First-principles data

compound	symmetry	case	functional	remark	result
gaseous GeCl3(NEtMe)	-	name: trichloro(ethylmethylamino)germane	ωB97M-V//ωB97X-D3(BJ)	-	Cl 3p weight in the excess-electron MO of the relaxed anion 44 %; Ge 4s weight in the excess-electron MO of the relaxed anion 28 %; Ge 4p weight in the excess-electron MO of the relaxed anion 17 %; root-mean-square (RMS) radius of the orbital occupied by the extra electron in the geometry-optimized anion 2.2 Å
gas-phase reaction BiMe2Br → BiMe2 + Br	-	-	CCSD(T)//PBE0-D3(BJ)	not checked against measurements	BDE_298 275.3 kJ mol⁻¹
interstitial B at the metastable form of the Σ5 (310)[001] symmetric tilt grain boundary in θ-CuAl2	-	1 solute atom per 0.91 nm²	GGA-PBEsol	not checked against measurements	change in Griffith work of interfacial separation per solute atom (Rice-Wang, negative if embrittling), solute at the energetically preferred site on either fracture surface 0.14 eV
2H-WS2	P63/mmc	Y on W's site, with the pure elements as reservoirs	HSE	a hybrid suits this metal reservoir poorly; not checked against measurements	midgap formation energy 0.17 eV; stable charge state q at midgap EF -1 e; formation energy (charge -1, Fermi level at VBM) 0.97 eV; formation energy (charge -2, Fermi level at VBM) 1.92 eV
isolated He⁰–Cl⁰ atom pair	-	pair energy minus the sum of the isolated-atom energies, lowest state found	scalar-relativistic Hartree-Fock	not checked against measurements	interaction energy ΔE_int at 0.05 Å 7010.0 eV; interaction energy ΔE_int at 0.07 Å 4489.2 eV; interaction energy ΔE_int at 0.1 Å 2683.8 eV; interaction energy ΔE_int at 0.125 Å 1893.7 eV; interaction energy ΔE_int at 0.15 Å 1403.7 eV; interaction energy ΔE_int at 0.2 Å 859.4 eV
Y-doped wurtzite Al₀.₇₅Sc₀.₂₅N with Y on 8.33% of cation sites	-	(0001)-oriented film at 0% biaxial strain, single Al₃₂Sc₁₂Y₄N₄₈ special quasirandom structure	r2SCAN+rVV10	-	effective coordination of N atoms 3.7; average bond length of N 1.951 Å
LaRh6Ge4	P-6m2	r2SCAN structure	HSE	-	resistivity–mean free path product for transport along a, constant-λ approximation 29.9 ×10⁻¹⁶ Ω m²; resistivity–mean free path product for transport along c, constant-λ approximation 17.4 ×10⁻¹⁶ Ω m²; resistivity × mean free path (constant MFP, based on direction-averaged conductivity) 24.1 ×10⁻¹⁶ Ω m²
reaction Ti(CH3)Cl3(g) + 7/2 SiH4(g) → TiSi2(s) + 3/2 SiCl2(g) + 13/2 H2(g) + CH4(g)	-	-	r2SCAN+rVV10//rev-vdW-DF2	this method missed its lab check, putting depositions too far uphill	reaction energy without zero-point or thermal corrections 1.25 eV; free energy change of the reaction at 200 °C, 1 bar of each gas -1.24 eV; free energy change of the reaction at 300 °C, 1 bar of each gas -1.73 eV; free energy change of the reaction at 400 °C, 1 bar of each gas -2.22 eV
RhAl (rhodium aluminide)	No. 221	hydrogen interstitial (Hᵢ), energetically preferred site, H with 2 neighboring Rh, referenced to H₂ gas	r2SCAN+rVV10 on rescaled r2SCAN geometries	not checked against measurements	E_sol (no ZPE) 1.40 eV; dissolution energy with r2SCAN zero-point correction 1.44 eV
isolated Ti⁰–Ru⁰ atom pair	-	pair energy minus the sum of the isolated-atom energies, lowest state found	scalar-relativistic CCSD(T)	not checked against measurements	interaction energy ΔE_int at 0.3 Å 6645.8 eV; interaction energy ΔE_int at 0.35 Å 4443.8 eV; interaction energy ΔE_int at 0.4 Å 3095.1 eV; interaction energy ΔE_int at 0.45 Å 2226.0 eV; interaction energy ΔE_int at 0.5 Å 1637.6 eV; interaction energy ΔE_int at 0.6 Å 933.7 eV
GeSi₃	No. 115	oxygen interstitial (Oᵢ), ordered structure, atoms exchanged with the bulk elements	rev-vdW-DF2 with HSE06 band edges	a lower state may be missing; not checked against measurements	midgap formation energy -2.72 eV; stable charge state q at midgap EF 0.00 e
reaction 2 Ru(Me-amd)2(CO)2(g) + 9 SiH2Cl2(g) → Ru2Si3(s) + 6 SiHCl3(g) + 4 CH3NCCH2(g) + 4 HCN(g) + 4 CO(g) + 12 H2(g)	-	Me-amd: N,N'-dimethylacetamidinate	rev-vdW-DF2	this method missed its lab check, putting depositions too far uphill	reaction energy without zero-point or thermal corrections 14.18 eV; free energy change of the reaction at 200 °C, 1 bar of each gas -0.32 eV; free energy change of the reaction at 300 °C, 1 bar of each gas -2.83 eV; free energy change of the reaction at 400 °C, 1 bar of each gas -5.37 eV
gas-phase dissociative electron attachment e⁻ + SnCpMe3 → SnMe3⁻ + Cp	-	-	PBE0-D3(BJ)//ωB97X-D3(BJ)	not checked against measurements	0 K thermochemical threshold energy 0.92 eV
W(001)/orthorhombic Hf₀.₅Zr₀.₅O₂/W(001) stack with 6.0 extra O atoms per nm²	-	Zr atom (bonded to 7 O at 2.08 to 2.60 Å; 3.4 Å from the defect's centre; 2.9 Å into the orthorhombic Hf0.5Zr0.5O2 from the electrode's outer plane that the polarization points towards) at H on O's site (1.1 Å outside the electrode's outer plane that the polarization points towards) in a stack	LAK ΔSCF on r2SCAN geometries	atoms' shifts narrowly missed their lab check; one small model of the interface; the stack has a lower, rebuilt form; includes a wider rearrangement of the stack; without the defect, a final state screened by an electron from the metal, up to 1 eV under the poorly screened one; a final state screened by an electron from the metal, up to 1 eV under the poorly screened one	Zr 3d CLS vs. the same atom with the defect absent 0.18 eV
the reaction SiIOCH(CH2N(CH3)2)(CH3)* → dmap* + SiI* on Si-terminated NiSi2(111)	-	dmap: 1-dimethylamino-2-propoxide	optB88-vdW//rev-vdW-DF2	not checked against measurements	energy of reaction with all species adsorbed separately -0.31 eV
reaction SiCl* + H* → HCl* + Si* on Si-terminated ZrSi2(021) (axes c < a < b)	-	-	r2SCAN+rVV10//rev-vdW-DF2	the same calculation in rev-vdW-DF2 missed its lab check	Ea relative to separately adsorbed reactants 2.05 eV
the gas-phase ion-pair formation e⁻ + NbCl → Nb⁺ + Cl⁻ + e⁻	-	-	ωB97M-V//ωB97X-D3(BJ)	not checked against measurements; an atom's spin-orbit lowering may be too small	0 K thermochemical threshold energy 7.53 eV
gaseous GaHI2	-	name: hydridodiiodogallium	CCSD(T)//ωB97X-D3(BJ)	-	vertical IP 9.53 eV
adsorbed SiH₃SiH₂SiH₂ on the Si-terminated (011) facet of PtSi (axes chosen so that b < a < c)	-	-	rev-vdW-DF2	this method missed its lab check	formation energy (reference species: SiH₄(g), H₂(g)) -1.06 eV
4H-carborundum	-	carbon on the silicon site adjacent to an oxygen dopant on a carbon site (CSi–OC), ground-state configuration in each charge state	DD-r2SCAN	not checked against measurements	min eig(Pij), elastic dipole tensor, q = +1, EF − E_VBM = 0 (positive for expansion) -23.2 eV; elastic dipole P_mid (intermediate eigenvalue, positive for outward expansion of the crystal), charge +1, EF = VBM -17.3 eV; highest principal component of the elastic dipole tensor, P_max (charge state +1, Fermi level at the valence band maximum, positive for expansion of the host) 5.5 eV
BaF₂ (111)	-	top Ba atom (originally bonded to 7 F) carrying 1 PEt3, 1.48 nm² supercell	r2SCAN+rVV10	-	net Bader charge on the Ba atom 1.71 e; Σq_Bader over the ligands 0.04 e; displacement of the Ba atom away from the surface 0.03 Å; minimum Ba-surface bond length 2.64 Å; number of remaining Ba–surface bonds 7
diamond cubic elemental silicon	No. 227	zinc on a lattice site adjacent to an iron interstitial (Zn_Si–Feᵢ), charge 0, spin 2, about Cs symmetry, nucleus: Si with 4 Si at 2.34 to 2.36 Å, 4.81 Å from the atom with the most spin, mean of 2 alike	HSE	the isotropic part lacks core polarization	²⁹Si principal hyperfine coupling constant (smallest in magnitude) -4.98 MHz; intermediate-magnitude principal value of the ²⁹Si hyperfine tensor -5.08 MHz; ²⁹Si HF tensor principal value Aii (largest in magnitude) -9.07 MHz
anatase titanium(IV) oxide	No. 141	fluorine interstitial (Fᵢ)	r²SCAN	the spin is unsure; a lower state may be missing; the guest may have taken a host atom's site	number of unpaired electrons in the +2 charge state 1; number of unpaired electrons in the +1 charge state 0.0; F site-projected magnetic moment inside the PAW augmentation sphere, defect charge +2 0.00 μ_B
N/F co-substituted rutile TiO₂ (1 N and 1 F per 8 f.u., each replacing one O)	-	stress-free Cm structure, most stable atomic arrangement found, ideal rutile cell setting (a ≤ b)	DFT-LDA	the same calculation in PBEsol on the r2SCAN+rVV10 structure missed its lab check	a-axis high-frequency permittivity ε∞ 7.22; relative permittivity at optical frequencies for E ∥ b 7.22; ε∞ (E ∥ c) 8.32